Computed values

We ran GGA-PBEsol on tetragonal AgCuMgSiSe₄ (I4̄) and found that its onset of the high-absorption region (α ≥ 10/μm) is 1.994 eV, its optical reflectivity at a wavelength of 589 nm is 29.57 %, its refractive index n (λ = 589 nm) is 3.268, its 589 nm extinction coefficient is 0.587, its refractive index n (λ = 193 nm) is 2.124 and its 193 nm extinction coefficient is 2.011.
We ran rSCAN on cubic Cs₂TlRhCl₆ (Fm3̄m) and found that its E_f is -1.52 eV atom⁻¹.
When TiPtSi (P63mc) is calculated with r2SCAN meta-GGA, the incompressibility is 175 GPa.
When orthorhombic Fe₅PtPdNi (Immm) is calculated with r2SCAN meta-GGA (remark: doubtful: it includes the strain energy of another functional's geometry), the E_f is -0.10 eV atom⁻¹.
When MgCd4S3Te2 (R3m) (-1.5% uniaxial strain along [0001]) is calculated with HSE06 hybrid DFT, the theoretical energy gap is 1.11 eV.
When In4N2PSb (Amm2) is calculated with PET-MAD-S 1.6 (machine-learned potential), the Debye temperature from elastic constants is 258.8 K.
We ran SOGGA11 on monoclinic Sr₂Pt₆Sn (C2/m) (keeping the Sr₂Ni₆Sn lattice) and found that its density of states within about 0.2 eV of the Fermi energy is 0.363 states/eV per atom.
When CaBi4O6Br2 (I4/mmm) is calculated with r²SCAN+D3(BJ), the incompressibility is 48 GPa.
We ran TPSS on tetragonal MgNbPt₂ (P4/mmm) and found that its density of states within about 0.2 eV of the Fermi energy is 0.388 states/eV per atom.
When RuPtAgAl (F-43m) is calculated with LDA (VWN), the density of states within about 0.2 eV of the Fermi energy is 1.255 states/eV per atom, the ⟨v_F⟩ is 2.252 10⁵ m/s, the spin polarization near the Fermi level is -11.03 % and the largest local spin magnetic moment μ_spin is 0.349 μ_B.
We ran N12 on rhombohedral CaSbSe₃ (R3̄) and found that its theoretical energy gap is 1.33 eV.
When triclinic Zr₁₀NbW (P1̄) is calculated with HSE12s, the density of states within about 0.4 eV of the Fermi energy is 1.141 states/eV per atom.
When LiCu2InTiSe4 (P-42m) is calculated with r2SCAN meta-GGA, the E_f is -0.76 eV atom⁻¹.
We ran r2SCAN meta-GGA on tetragonal LiMn₂Rh₃ (P4/mmm) and found that its optical reflectivity at a wavelength of 589 nm is 59.67 %, its refractive index n (λ = 589 nm) is 2.387, its 589 nm extinction coefficient is 3.493, its refractive index n (λ = 193 nm) is 0.868 and its 193 nm extinction coefficient is 2.030.
We ran GW (G0W0 from PBEsol) on orthorhombic BaP₂O₄H₄ (Ccce) (under uniaxial strain of -0.5% in the [001] direction) and found that its theoretical smallest direct gap is 7.713 eV.
When Y2Ag4In3 (P-3m1) is calculated with GGA-PBEsol, the average volume per atom is 20.8 A^3/atom.
When trigonal In₆P₃BiSb₂ (P3m1) is calculated with MS2 (remark: doubtful: it includes the strain energy of another functional's geometry), the E_f is -0.08 eV atom⁻¹.
We ran PET-OMat-S (machine-learned potential) on tetragonal CuAl₃In₂Se₈ (P4̄) (remark: without LO-TO splitting) and found that its highest phonon wavenumber at q = 0 (without LO–TO splitting) is 371 cm⁻¹.
When stannite-type Cu₂HgGeS₄ (-1% (110) biaxial strain) is calculated with HISS, the theoretical energy gap is 1.64 eV. In experiments on unstrained Cu2HgGeS4 (high-temperature orthorhombic, Pmn21), the band gap is 1.6 eV.
We ran GGA-PBEsol on Ta5Cu (C2/m) (on the lattice of Mo5Cu) and found that its theoretical energy gap is 0.00 eV.
We ran GGA-PBEsol on orthorhombic HfNb₆C₂N₅ (Imm2) (at p = 4 GPa) and found that its average volume per atom is 10.7 A^3/atom.
We ran HSEsol on monoclinic C₅Cl₃MnO₅Sn (P2₁/c) (+2% (001) biaxial strain) and found that its average electron effective mass is 1.71 m0.
When rhombohedral Zr₄WN₅ (R3̄m) is calculated with MACE-MPA-0 (machine-learned potential), the E_f is -1.39 eV atom⁻¹.
When monoclinic K₂AgYb₃S₆ (C2/m) is calculated with GGA-PBEsol (remark: doubtful: a missing or small moment may come from starting with too little spin, or none), the density of states within about 0.4 eV of the Fermi energy is 3.030 states/eV per atom.